* bare Cu(100), reaction BuSH → SH* + C4H9* (BuSH = butanethiol), 1.01 nm² cell, gas at 10 Pa: transition-state theory on rev-vdW-DF2//r²SCAN+rVV10 (remark: this method missed its lab check on sticking probabilities; with estimated vibrations) log10 of the rate constant from the adsorbed state in s⁻¹ at 250 °C 4.3
* cyclo[CH2CH2CH2CH2CH] adsorbed on Mo/Si-terminated tetragonal MoSi2(110): optB88-vdW//rev-vdW-DF2 (remark: the same calculation in rev-vdW-DF2 missed its lab check) formation energy referenced to gas-phase CH₄ and H₂ 3.36 eV
* reaction SiCl* → Cl* + Si* on Ni/Si-terminated NiSi(010) (axes b < a < c): harmonic transition-state theory on rev-vdW-DF2 (remark: this method missed its lab check on barriers; the saddle is mainly another motion than the bond's breaking) log10 k_fwd (s⁻¹) at 200 °C 7.3, log10 k_fwd (s⁻¹) at 300 °C 8.2, log10 k_fwd (s⁻¹) at 400 °C 8.8, lg(k_rev/s⁻¹) at 300 °C, site-normalised, unit coverages 8.4
* InGaZnO₄ in a low-density amorphous state at 5.53 g/cm³, Ga atom (bonded to 4 O; 3.99 Å from the defect) at interstitial H (charge -1; as a hydroxyl; nearest metals Zn at 2.4 Å, Ga at 2.5 Å, In at 2.5 Å, In at 2.8 Å and Ga at 3.2 Å): r²SCAN (remark: not checked against measurements; a learned potential made the glass; metals trap two of the electrons, and in HSE06 such forms are almost never as stable as charge +1; includes a lasting rearrangement of the glass; without the cell's charged background, about 0.2 eV higher per unit of positive charge; with the core hole its sign may differ) Ga 1s XPS binding energy shift (initial-state approximation) referenced to the mean of all Ga sites in the defect-free film -0.17 eV, initial-state gallium 1s core-electron binding energy minus that of the same atom without the defect -0.34 eV
* gaseous HfCl4(AsH3), name: (arsine)tetrachlorohafnium: ωB97X-D3(BJ) widest angle at hafnium between two Hf–Cl bonds 117 °
* gaseous Mo(C2H4)(CO)3⁻, anion of: tricarbonyl(ethylene)molybdenum: ωB97M-V//ωB97X-D3(BJ) ground state multiplicity M 2
* 5-layer stack of WS2 in AbA BcB AbA BcB CaC stacking, stacking written from the bottom layer up, anion sites capitalized: HSE06-D3(BJ) on r²SCAN+rVV10 geometries (remark: not checked against measurements) ΔV (top vacuum − bottom vacuum) -96.9 mV, vertical 2D polarization (up is positive) -0.858 pC/m
* normal spinel Al₂MgO₄, substitutional hafnium impurity at the magnesium site: r²SCAN with HSE06 band edges (remark: spin-orbit coupling matters here, and is left out; less sure for a partly filled d or f shell; the host's gap may be too narrow) trap level E_t − E_v (+/2+) 5.91 eV, trap depth E_c − E_t (+/2+) 1.28 eV, trap level E_t − E_v (0/+) 6.80 eV, trap depth E_c − E_t (0/+) 0.38 eV
* elementary step SiH₂Cl* + * → SiH₂* + Cl* on Ru(0001): harmonic transition-state theory on optB88-vdW//rev-vdW-DF2 (remark: the same calculation in rev-vdW-DF2 missed its lab check on barriers) log10 k_fwd (s⁻¹) at 200 °C 9.6, log10 k_fwd (s⁻¹) at 300 °C 10.1, log10 k_fwd (s⁻¹) at 400 °C 10.5, lg(k_rev/s⁻¹) at 300 °C, site-normalised, unit coverages 6.0
* amorphous InZnO_x (In/Zn = 1/2), O atom (bonded to 3 In; to 3 In and 1 Zn without the defect; 3.07 Å from the defect) at an O vacancy (charge +2; the missing O was bonded to 1 In and 3 Zn; nearest metals Zn at 2.0 Å, Zn at 2.2 Å, In at 2.4 Å, Zn at 2.7 Å and Zn at 3.3 Å): LAK on r²SCAN geometries (remark: such values missed their lab check; a learned potential made the glass; includes a lasting rearrangement of the glass) NQCC C_Q for ¹⁷O 1.99 MHz
* dicobalt hexacarbonyl tert-butylacetylene adsorbed on α-cristobalite SiO2(101) with 2.4 OSiMe3 and 2.4 OH per nm², coverage 0.61 per nm², intact: r²SCAN+rVV10 (remark: one of several forms of this termination) surface deformation energy 0.04 eV, adsorbate preparation energy 0.02 eV, adsorbate-slab interaction energy, excluding deformation energies -0.73 eV, nonlocal dispersion contribution to the adsorption energy -0.57 eV
* a shorted capacitor of tetragonal (P4mm) BaTiO3 (001) between RuO2-ended SrRuO3(001) electrodes, 17 cation planes thick, ending in BaO, cubic perovskite SrRuO3 strained to fit the film, abrupt single-domain model: TASK on r²SCAN+rVV10 geometries (remark: the same calculation in r2SCAN+rVV10 missed its lab check; sensitive to spin; includes any change in the interface's bonding) ferroelectric modulation of the electron barrier height (polarisation away from minus towards the electrode) 0.84 eV
* (001)-oriented Si with an otherwise Cl-saturated 2×1 surface reconstruction, reaction GeH3Cl(g) → GeH3* + Cl* (dissociative adsorption) at the two atoms of one dimer (bare Si and bare Si), 2.36 nm² surface cell: rev-vdW-DF2//r²SCAN+rVV10 (remark: not checked against measurements) energy of adsorption of the unreacted species (exothermic taken as negative) -0.89 eV, energy change on forming the product from the separated reactants -2.62 eV
* Pca2₁ ZrO₂ with 12.5% Ti on the cation sites, σ = 0, Zr₂₈Ti₄O₆₄ SQS (one configuration), homogeneous P reversal through P4_2/nmc: HSE06 on r²SCAN+rVV10 geometries computed energy band gap (at the transition state) 4.68 eV
* polar o-Hf₀.₅Zr₀.₅O₂ co-doped on the cation sublattice with Sc (12.5%) and Ta (12.5%), cell and ions relaxed to zero stress, single Hf₁₂Zr₁₂Sc₄Ta₄O₆₄ SQS cell: HSE06 on r²SCAN+rVV10 geometries (remark: not checked against measurements) computed energy band gap (counting any defect levels) 5.21 eV
* single Fe atom on suspended single-layer 1H-MoTe₂ with one V_Te in the top face: rev-vdW-DF2 on r²SCAN+rVV10 geometries (remark: not checked against measurements; assumes that the spin changes freely) out-of-plane diffusion barrier across the sheet from the top side, from the landing site 2.81 eV, permeation barrier through the sheet from the lower side, relative to the adsorption site where the atom lands 0.01 eV